First-principles data

tetragonal CsPbBr2I in #123 by GGA-PBEsol → lowest Γ-point phonon frequency excluding acoustic modes (imaginary reported as negative) -29.56 cm^-1
Ru2Nb3C2N3 in Amm2 by SevenNet-0 (machine-learned potential) (remark: without LO-TO splitting) → ω_max(Γ) 529 cm^-1
monoclinic Pd3CoB4 in #6, with the lattice vectors of Fe3CoB4 by GGA-PBEsol → mean nearest-neighbor separation 1.904 Å, average Pd-site bond length (7 nearest neighbors) 2.145 Å
monoclinic ZrPdTe4 in #10 by revTPSS (remark: doubtful: it includes the strain energy of another functional's geometry) → formation enthalpy -0.51 eV/atom